First-principles data

* O-terminated TiN(111) with 1 ML O on the sites of the next N layer and H on 1/3 of the O atoms, reaction Mo(PhEt)2 → Mo(PhEt)* + PhEt (Mo(PhEt)2 = bis(ethylbenzene)molybdenum), 1.62 nm² cell: r2SCAN+rVV10 (remark: not checked against measurements) reaction energy (from the separated reactants to the separated products) 0.13 eV
* HfO<sub>2</sub> (amorphous, 6.7 surface F per nm²), reaction HfCl4 → HfCl4* (between the inhibitors) at a full inhibitor layer of aniline (bound by aniline → aniline*; 3.3 per nm²), less one molecule per cell,, 1.19 nm² cell: r2SCAN+rVV10 (remark: not checked against measurements; one patch of a glass that a learned potential made; the slab has a lower form) reaction energy (from the separated reactants to the adsorbed products) -1.94 eV
* bare W(110) slab, tetrakis(dimethylamido)hafnium adsorbed on a full inhibitor layer of hexanethiol (bound by HexSH → C6H13S* + ½ H2; 6.1 per nm²), 1.48 nm² cell: transition-state theory on optB88-vdW//r2SCAN+rVV10 (remark: not checked against measurements; with estimated vibrations) log10 of the rate constant of molecular desorption in s⁻¹ (150 °C) 12.0
* amorphous SiO<sub>2</sub> with a methylated surface, used as a model of SiOCH, having 2.8 Si-CH<sub>3</sub> and 1.4 OH per square nanometer, reaction Co(CO)3(NO) → Co(CO)2(NO)* + CO at a full inhibitor layer of (dimethylamino)trimethylsilane (bound by SiMe3(NMe2) + H* → SiC3H9* + C2H7N; 0.7 per nm²), 1.45 nm² cell: rev-vdW-DF2//r2SCAN+rVV10 (remark: not checked against measurements; from a constrained structure, not a true saddle; one patch of a glass that a learned potential made; the slab may have a lower form) transition-state energy (relative to the separated reactants) 1.05 eV, activation barrier (from the adsorbed state) 1.46 eV, shift of the transition-state energy by the inhibitor (inhibited less uninhibited surface, each at its best site) 0.02 eV
* OH-terminated disordered RuO<sub>2</sub> layer on Ru(0001) at 3.8 OH/nm², modelling native ruthenium oxide, reaction HfCp2Cl2 → Hf(C5H5)Cl2* + C5H5* (with further changes of bonds; HfCp2Cl2 = dichlorobis(cyclopentadienyl)hafnium), 1.57 nm² cell: RPBE//r2SCAN+rVV10 (remark: r2SCAN+rVV10 missed its lab check on barriers; a lower path may exist; includes a rearrangement of the surface; its electronic state is in doubt; one patch of a glass that a learned potential made; other bonds change too) activation barrier (from the adsorbed state) 1.04 eV
* a-Al<sub>2</sub>O<sub>3</sub> slab with 7.2 surface OH per nm², Mo(CO)6 adsorbed on a full inhibitor layer of butyltrihydroxysilane (bound by Si(nBu)(OH)3 + OH* → SiC4H11O3* + H2O; 3.6 per nm²), 1.11 nm² cell: rev-vdW-DF2//r2SCAN+rVV10 (remark: not checked against measurements; one patch of a glass that a learned potential made; the reference layer relaxed to a lower form; the slab has a lower form) molecular adsorption energy (negative if bound) -0.42 eV
* bare Cu(111) slab, reaction [C4H7O2]* + Ru(EtCp)2 → EtCp* + [C4H7O2]Ru(EtCp)* (Ru(EtCp)2 = bis(ethylcyclopentadienyl)ruthenium) at a full inhibitor layer of butanoic acid (bound by nPrCOOH → C4H7O2* + ½ H2; 6.1 per nm²), less one molecule per cell,, 1.48 nm² cell: r2SCAN+rVV10 (remark: not checked against measurements; a surface atom is drawn up, over an unknown barrier; from a constrained structure, not a true saddle) transition-state energy (relative to the separated reactants) 5.43 eV, activation barrier (from the adsorbed state) 6.06 eV
* bare Ru(0001) slab, reaction Cu(hfac)2 → C10HCuF12O4* + H* (by C-H scission; Cu(hfac)2 = bis(hexafluoroacetylacetonato)copper), 1.57 nm² cell: rev-vdW-DF2//r2SCAN+rVV10 (remark: r2SCAN+rVV10 missed its lab check on barriers; crowded by its periodic images; the adsorbed molecule has a nearly broken bond) activation barrier (from the adsorbed state) 1.42 eV
* bare Rh(111) slab, HfCl4 adsorbed on a full inhibitor layer of butanethiol (bound by BuSH → C4H9S* + ½ H2; 7.0 per nm²), less one molecule per cell,, 0.99 nm² cell: rev-vdW-DF2//r2SCAN+rVV10 (remark: not checked against measurements; its electronic state is in doubt; r2SCAN+rVV10's magnetism here may be an artefact; the reference layer relaxed to a lower form) molecular adsorption energy (negative if bound) -0.34 eV
* bare Mo(110) slab, Mo(CO)6 adsorbed on a full inhibitor layer of diethyl sulfide (bound by Et2S → C2H5S* + C2H5*; 2.6 per nm²), 1.54 nm² cell, gas at 10 Pa: transition-state theory on r2SCAN+rVV10 (remark: not checked against measurements; with estimated vibrations) log10 of the equilibrium fractional coverage by the intact molecule, ignoring reactions (250 °C) -7.4
* amorphous Si<sub>3</sub>N<sub>4</sub> with surface densities of 4.3 NH<sub>2</sub> and 4.3 NH per nm², reaction N-H* + MoCp2H2 → N-MoH2(C5H5)* + CpH (MoCp2H2 = bis(cyclopentadienyl)dihydridomolybdenum) at a full inhibitor layer of acetic acid (bound by AcOH + NH2* → C2H3O2* + NH3; 4.3 per nm²), less one molecule per cell,, 1.16 nm² cell, gas at 10 Pa: transition-state theory on optB88-vdW//r2SCAN+rVV10 (remark: not checked against measurements; its edge-sharing tetrahedra may be unusually reactive; one patch of a glass that a learned potential made; the slab has a lower form; with estimated vibrations) log10 of the net rate per site in s⁻¹, ignoring competing reactions (150 °C) -29.9, log10 of the net rate per site in s⁻¹, ignoring competing reactions (250 °C) -24.5, log10 of the net rate per site in s⁻¹, ignoring competing reactions (350 °C) -20.8
* amorphous Ta2O5 with 4.7 OH per nm², carrying the product of O-H* + Ru(acac)2(CO)2 → O-Ru(acac)(CO)2* + Hacac, reaction Ru(acac)(CO)2* + H2 → RuH(CO)2* + Hacac, 1.27 nm² cell, gas at 10 Pa: transition-state theory on ωB97M-V//r2SCAN+rVV10 (remark: not checked against measurements; a lower path may exist; one patch of a glass that a learned potential made; the precursor's own reaction is doubtful; the reference surface relaxed to a lower form; the slab has a lower form) log10 of the net rate per site in s⁻¹, ignoring competing reactions (150 °C) -16.1, log10 of the net rate per site in s⁻¹, ignoring competing reactions (250 °C) -12.4, log10 of the net rate per site in s⁻¹, ignoring competing reactions (350 °C) -9.9, log10 of the net rate per site in s⁻¹, ignoring competing reactions (450 °C) -8.1